DFT results

[LDA] a (001) superlattice of anatase TiO2 and SnO2, 5 and 1 cation planes in turn, stress-free (remark: not checked against measurements): energy relative to 0.833 anatase TiO2 + 0.167 rutile SnO2 = 89.7 meV per formula unit